Simulation summary

Calculations on the gas-phase reaction SnCp2 + H2O → SnCp(OH) + CpH with transition-state theory on ωB97M-V//PBE0-D3(BJ) (remark: not checked against measurements; the barrier from the reactants' complex may be much higher) yield a log10 of the pseudo-first-order rate constant in s⁻¹ at 100 Pa of co-reactant and 200 °C of -3.5, a log10 of the pseudo-first-order rate constant in s⁻¹ at 100 Pa of co-reactant and 300 °C of -2.5 and a log10 of the pseudo-first-order rate constant in s⁻¹ at 100 Pa of co-reactant and 400 °C of -1.9.